Simulation summary

I5 In4 Tl1 (space group Immm), neutral interstitial In (In$_\text{i}$), 30 atoms/cell
functional: r2SCAN
remark: doubtful: the cell, or its vacuum, may be too small for this result
maximum host-atom displacement Δr$_{max}$: 1.567 Å

Bi1 I6 Na2 Tl1 (space group R3), neutral vacancy on the I sublattice (V$_\text{I}$) (site 2 of 2), 30 atoms/cell
functional: r2SCAN
remark: doubtful: a reported test of magnetic order or of stability may not show what is said of it
maximum host-atom displacement Δr$_{max}$: 2.549 Å

Al1 In3 N6 Sc2 (space group Cm), neutral interstitial N (N$_\text{i}$), 24 atoms/cell
functional: r2SCAN
maximum host-atom displacement Δr$_{max}$: 0.635 Å

Pd5 Te1 Y1 (space group P4/mmm), neutral interstitial Y (Y$_\text{i}$), 28 atoms/cell
functional: r2SCAN
maximum host-atom displacement Δr$_{max}$: 0.127 Å

O1 Sc3 (space group P6$_3$/mcm), neutral C interstitial defect (C$_\text{i}$), 24 atoms/cell
functional: r2SCAN
maximum host-atom displacement Δr$_{max}$: 0.071 Å

Be2 Hg1 S4 Zn1 (space group Cm), neutral Li interstitial defect (Li$_\text{i}$), 32 atoms/cell
functional: r2SCAN
maximum host-atom displacement Δr$_{max}$: 0.903 Å

S4 Te2 V1 Zr2 (space group Cm), neutral Li interstitial defect (Li$_\text{i}$), 27 atoms/cell
functional: r2SCAN+D3(BJ)
maximum host-atom displacement Δr$_{max}$: 0.101 Å

Fr1 Li1 Po1 (space group P4/nmm), neutral Cu interstitial defect (Cu$_\text{i}$), 24 atoms/cell
functional: r2SCAN
maximum host-atom displacement Δr$_{max}$: 0.232 Å

La2Pd5Si2 (space group P4/mmm), neutral Pd vacancy (12-fold site), 36-atom cell
functional: r2SCAN
maximum host-atom displacement Δr$_{max}$: 0.205 Å

Ag2 Al7 Sr1 Y2 (space group C2/m), neutral interstitial Sr (Sr$_\text{i}$), 36 atoms/cell
functional: r2SCAN
maximum host-atom displacement Δr$_{max}$: 1.270 Å

Ge4 Si7 Sn1 (space group P3m1), neutral interstitial Sn (Sn$_\text{i}$), 36 atoms/cell
functional: r2SCAN
maximum host-atom displacement Δr$_{max}$: 1.379 Å

Al5 As3 Se3 (space group Pm), neutral interstitial As (As$_\text{i}$), 33 atoms/cell
functional: r2SCAN
maximum host-atom displacement Δr$_{max}$: 1.126 Å

Ag3 Br6 Cs1 (space group P1), neutral interstitial Ag (Ag$_\text{i}$), 30 atoms/cell
functional: r2SCAN
maximum host-atom displacement Δr$_{max}$: 0.242 Å

Co3 Ti7 (space group P6$_3$mc), neutral vacancy on the Ti sublattice (V$_\text{Ti}$) (site 3 of 3), 40 atoms/cell
functional: r2SCAN
maximum host-atom displacement Δr$_{max}$: 1.091 Å

TaNbO5 (space group P2/m), neutral Nb interstitial, 28-atom cell
functional: r2SCAN
maximum host-atom displacement Δr$_{max}$: 0.540 Å

Mo1 Ta8 (space group I4/mmm), neutral H interstitial defect (H$_\text{i}$), 27 atoms/cell
functional: r2SCAN
maximum host-atom displacement Δr$_{max}$: 0.071 Å

Cr2 O6 Sc1 V1 (space group R3), neutral H interstitial defect (H$_\text{i}$), 40 atoms/cell
functional: r2SCAN
maximum host-atom displacement Δr$_{max}$: 0.171 Å

CsAgSnCl6 (space group P312), neutral Xe interstitial, 27-atom cell
functional: HSE06
maximum host-atom displacement Δr$_{max}$: 1.775 Å

Ag1 O6 V2 (space group P-1), neutral vacancy on the O sublattice (v$_\text{O}$) (site 3 of 3), 36 atoms/cell
functional: PBEsol
maximum host-atom displacement Δr$_{max}$: 0.596 Å

C2 Ta1 Zr1 (space group R-3m), neutral B interstitial defect (B$_\text{i}$), 32 atoms/cell
functional: r2SCAN
maximum host-atom displacement Δr$_{max}$: 0.437 Å

Al3 Cu1 Pd2 (space group P-3m1), neutral O interstitial defect (O$_\text{i}$), 36 atoms/cell
functional: PBEsol
maximum host-atom displacement Δr$_{max}$: 0.479 Å

Fr1 Po2 Y1 (space group P6$_3$/mmc), neutral H interstitial defect (H$_\text{i}$), 32 atoms/cell
functional: r2SCAN
maximum host-atom displacement Δr$_{max}$: 0.130 Å

N1 Sc1 Zr4 (space group P-1), neutral interstitial Zr (Zr$_\text{i}$), 36 atoms/cell
functional: r2SCAN
maximum host-atom displacement Δr$_{max}$: 2.740 Å

KNaTiF6 (space group P312), neutral Ti interstitial, 27-atom cell
functional: r2SCAN
maximum host-atom displacement Δr$_{max}$: 3.265 Å

Au1 Ba2 Cu1 (space group Pmc2$_1$), neutral vacancy on the Cu sublattice (V$_\text{Cu}$), 32 atoms/cell
functional: r2SCAN
maximum host-atom displacement Δr$_{max}$: 0.202 Å

S10 Ti4 Zr1 (space group P-3m1), neutral interstitial Zr (Zr$_\text{i}$), 45 atoms/cell
functional: r2SCAN+D3(BJ)
remark: doubtful: the cell, or its vacuum, may be too small for this result
maximum host-atom displacement Δr$_{max}$: 1.012 Å

Ge6 S1 Te5 (space group P1), neutral Li interstitial defect (Li$_\text{i}$), 24 atoms/cell
functional: PBEsol
maximum host-atom displacement Δr$_{max}$: 0.643 Å

Hf1 La4 O10 Zr1 (space group Amm2), neutral vacancy on the O sublattice (V$_\text{O}$) (next to 1 Hf), 48 atoms/cell
functional: HSE06
maximum host-atom displacement Δr$_{max}$: 0.129 Å

Cd4 Se7 Te1 Zn4 (space group Pmm2), neutral interstitial Zn (Zn$_\text{i}$), 32 atoms/cell
functional: r2SCAN
maximum host-atom displacement Δr$_{max}$: 0.352 Å

C2 Sb1 Sn1 Zr4 (space group P-6m2), neutral H interstitial defect (H$_\text{i}$), 32 atoms/cell
functional: r2SCAN
maximum host-atom displacement Δr$_{max}$: 0.149 Å

NbRuPt2 (space group P4/mmm), neutral H interstitial, 32-atom cell
functional: r2SCAN
maximum host-atom displacement Δr$_{max}$: 0.114 Å

Hf3TiC2N2 (space group C2/m), neutral N interstitial, 48-atom cell
functional: r2SCAN
maximum host-atom displacement Δr$_{max}$: 0.572 Å